DFT results

AgNb3O8 (silver niobium oxide) (Ibam, No. 72), mobile electrons | HSE06+SOC | thermoelectric power (TEP) at 600 K with doping of 1e+18 per cubic centimetre: -684 μV K⁻¹ | thermoelectric power (TEP) at 600 K with doping of 1e+19 per cubic centimetre: -486 μV K⁻¹ | thermoelectric power (TEP) at 600 K with doping of 1e+20 per cubic centimetre: -289 μV K⁻¹ | thermoelectric power (TEP) at 600 K with doping of 1e+21 per cubic centimetre: -107 μV K⁻¹